r2SCAN+U gives Cs₄LiPu₃O₁₂ (No. 87) a ΔEf of -2.38 eV/atom.
DFT-r2SCAN gives HfV₃Ga₂N₂ (No. 156) a Vzz at the Hf nucleus of 9.01 ×10²¹ V/m², a ηQ(Hf) of 0.07, a magnitude of the Hf quadrupole coupling constant of 734 MHz and a highest Hf NQR frequency of 157 MHz.
r2SCAN+rVV10 predicts that Ba2Ta2S7 (C2/m) has a volume of 32.1 Å^3/atom.
DFT-r2SCAN predicts that K₂Na₂P₄O₁₂·2H₂O (No. 2) has an electron occupation of the 3p subshell per potassium atom of 6.0, a centroid of the occupied K 3p PDOS (E_VBM = 0) of -10.40 eV, an electron occupation of the 1s subshell per hydrogen atom of 0.4, a centroid of the occupied H 1s PDOS (E_VBM = 0) of -5.67 eV, an electron occupation of the 3p subshell per phosphorus atom of 1.2 and a centroid of the occupied P 3p PDOS (E_VBM = 0) of -5.15 eV.
DFT-r2SCAN predicts that CaRh₂P₂ (No. 139) has an imaginary part of the interband dielectric function at 0.5 eV of 42, an imaginary part of the interband dielectric function at 0.75 eV of 33, an imaginary part of the interband dielectric function at 1 eV of 30, an imaginary part of the interband dielectric function at 1.25 eV of 24, an imaginary part of the interband dielectric function at 1.5 eV of 22 and an imaginary part of the interband dielectric function at 2 eV of 17.
DFT-r2SCAN gives Sr₂Ca(BO₃)₂ (No. 12) a B/G of 2.23, a speed of longitudinal sound waves of 6.29 km s⁻¹, a speed of sound (transverse waves) of 3.33 km s⁻¹, an average elastic wave velocity vm of 3.72 km s⁻¹, a T_Debye of 477 K and a κph,min of 1.3 W/mK.
DFT-r2SCAN predicts that Sr₂Ir₃Zn₉ (No. 15) has a N(EF) of 0.43 per eV per atom.
DFT-r2SCAN predicts that BaPt₃GeSi (No. 63) has an electron occupation of the 5p subshell per barium atom of 6.0, a DOS-weighted average of E − EF over occupied Ba 5p states of -13.68 eV, an electron occupation of the 5d subshell per platinum atom of 9.1, a DOS-weighted average of E − EF over occupied Pt 5d states of -3.58 eV, an electron occupation of the 4s subshell per germanium atom of 1.5 and a DOS-weighted average of E − EF over occupied Ge 4s states of -9.35 eV.
r2SCAN+rVV10 predicts that FrICl2 (R-3m) has a Vzz at the Fr nucleus of 8.05 ×10²¹ V/m², a ηQ(Fr) of 0.00, a Vzz at the I nucleus of 176 ×10²¹ V/m², a ηQ(I) of 0.00, a magnitude of the I quadrupole coupling constant of 2920 MHz and a highest I NQR frequency of 876 MHz.
DFT-r2SCAN predicts that K2NaIrO4 (I-4) has an electron occupation of the 3p subshell per potassium atom of 5.9, a centroid of the occupied K 3p PDOS (E_VBM = 0) of -12.89 eV, an electron occupation of the 5d subshell per iridium atom of 6.4, a centroid of the occupied Ir 5d PDOS (E_VBM = 0) of -4.33 eV, an electron occupation of the 2p subshell per oxygen atom of 4.9 and a centroid of the occupied O 2p PDOS (E_VBM = 0) of -2.98 eV.
DFT-r2SCAN predicts that MgPd₅Te (No. 123) has a Re εr at 633 nm wavelength of -11 and an ε″(633 nm) of 20.
r2SCAN+rVV10 gives Rb2Y2US6 (C2/m) a Vzz at the Rb nucleus of -5.43 ×10²¹ V/m², a ηQ(Rb) of 0.05, a magnitude of the Rb quadrupole coupling constant of 17.5 MHz, a highest Rb NQR frequency of 8.76 MHz, a Vzz at the Y nucleus of 2.59 ×10²¹ V/m² and a ηQ(Y) of 0.13.
DFT-r2SCAN gives YRhIr (No. 74) a smallest rhodium–rhodium separation d_min of 2.65 angstrom, a smallest iridium–iridium separation d_min of 2.66 angstrom and an Y–Rh nearest-neighbor distance of 3.11 angstrom.
DFT-r2SCAN gives Pd₁₃Al₂ (No. 2) an electron occupation of the 4d subshell per palladium atom of 9.3, a DOS-weighted average of E − EF over occupied Pd 4d states of -2.60 eV, an electron occupation of the 3p subshell per aluminum atom of 1.9 and a DOS-weighted average of E − EF over occupied Al 3p states of -3.87 eV.
DFT-HSE06 gives mullite-type Bi₂Al₄O₉ a calculated electronic band gap of 4.09 eV.
DFT-r2SCAN predicts that FeNi4Pt4 (I4/mmm) has a resistivity–mean free path product along the worst axis of 9.57 ×10⁻¹⁶ Ω m² and a current spin polarisation P of 40 %.
DFT-r2SCAN gives MgMnNi₂C (No. 123) an average Mg Bader charge of 1.57 e, an average Mn Bader charge of 0.39 e, an average Ni Bader charge of -0.32 e and an average C Bader charge of -1.32 e.
r2SCAN shifted to the HSE06 gap gives LiCe(CN₂)₂ (No. 11) a RI (long-wavelength limit) of 1.92, an ε∞ of 3.70, a refractive index at a wavelength of 589 nm of 1.96, a static electronic birefringence of 0.357, a birefringence value (Δn) at λ = 589 nm of 0.375 and a constringence of 38.
r2SCAN+rVV10 predicts that NbBr₃F₆ (No. 2) has a DOS effective mass md* of the conduction band of 4.3 mₑ, a Nc at room temperature of 2.3e+20 per cm³, a gap to the next-higher conduction band of 0.01 eV, an effective mass (holes) of 5.8 mₑ, a hole density-of-states effective mass of 5.2 mₑ and a valence-band effective DOS at room temperature of 3e+20 per cm³.
DFT-r2SCAN gives Pd2InSn (Imma) an electron occupation of the 4d subshell per palladium atom of 9.4, a DOS-weighted average of E − EF over occupied Pd 4d states of -3.06 eV, an electron occupation of the 5s subshell per indium atom of 1.2, a DOS-weighted average of E − EF over occupied In 5s states of -5.56 eV, an electron occupation of the 5p subshell per indium atom of 1.9 and a DOS-weighted average of E − EF over occupied In 5p states of -3.51 eV.
DFT-r2SCAN predicts that Sr₂Zn₂SnSi (No. 187) has a reflectivity (450 nm) of 38 %, a reflectivity (550 nm) of 53 %, a reflectivity (633 nm) of 49 % and a reflectivity (650 nm) of 49 %.
DFT-r2SCAN predicts that BaCu₂Ge (No. 59) has a reflectivity (450 nm) of 43 %, a reflectivity (550 nm) of 51 %, a reflectivity (633 nm) of 55 % and a reflectivity (650 nm) of 54 %.
DFT-r2SCAN predicts that La₄ZnGa₂ (No. 166) has a Re εr at 633 nm wavelength of -3.1 and an ε″(633 nm) of 19.
r2SCAN+U gives Bi₃WO₇ (No. 5) a largest sphere-integrated spin magnetic moment of 0.38 μ_B and an energy of the lowest competing magnetic order relative to the lowest altermagnetic order of -20 meV per magnetic atom.
r2SCAN+rVV10 gives Cs2KCu3P2 (R-3m) an electron occupation of the 5p subshell per cesium atom of 5.9, a centroid of the occupied Cs 5p PDOS (E_VBM = 0) of -9.16 eV, an electron occupation of the 3p subshell per potassium atom of 6.0, a centroid of the occupied K 3p PDOS (E_VBM = 0) of -15.71 eV, an electron occupation of the 3d subshell per copper atom of 9.8 and a centroid of the occupied Cu 3d PDOS (E_VBM = 0) of -2.03 eV.
DFT-r2SCAN gives MgRu₂Sn (No. 225) an optical absorption per unit volume of a small spherical particle in water between 400 and 700 nm of 18 μm²/μm³ and an optical absorption per unit volume of a small spherical particle in water between 700 and 1350 nm of 13 μm²/μm³.
DFT-r2SCAN gives LaYGe₂ (No. 38) (remark: metallic, and in good metals electrons carry most of the heat) an electron thermal conductivity ke at room temperature (WF law) of 12 W/mK, a B/G of 1.61, a speed of longitudinal sound waves of 4.70 km s⁻¹, a speed of sound (transverse waves) of 2.74 km s⁻¹, an average elastic wave velocity vm of 3.04 km s⁻¹, a T_Debye of 310 K and a κph,min of 0.66 W/mK.
DFT-r2SCAN predicts that Ni₆Cu₅As (No. 71) has a volume of 11.1 Å^3/atom.
DFT-HSE06 gives PdP₃O₉ (No. 9) a maximum absolute local magnetic moment on Pd (atomic-sphere integration) of 0.62 μ_B.
r2SCAN+rVV10 predicts that BaSrZnS₃ (No. 62) has an average Ba Bader charge of 1.47 e, an average Sr Bader charge of 1.54 e, an average Zn Bader charge of 0.87 e and an average S Bader charge of -1.30 e.
DFT-r2SCAN predicts that La₄Al₁₃ (No. 12) has an electron occupation of the 5d subshell per lanthanum atom of 2.4, a DOS-weighted average of E − EF over occupied La 5d states of -1.84 eV, an electron occupation of the 4f subshell per lanthanum atom of 0.1, a DOS-weighted average of E − EF over occupied La 4f states of -1.35 eV, an electron occupation of the 3p subshell per aluminum atom of 2.1 and a DOS-weighted average of E − EF over occupied Al 3p states of -3.11 eV.
r2SCAN+rVV10 shifted to the HSE06 gap gives C₁₀H₈Cl₂N₂OPb (No. 5) a RI (long-wavelength limit) of 1.95, an ε∞ of 3.82, a refractive index at a wavelength of 589 nm of 2.08, a static electronic birefringence of 0.366, a birefringence value (Δn) at λ = 589 nm of 0.513 and a constringence of 7.9.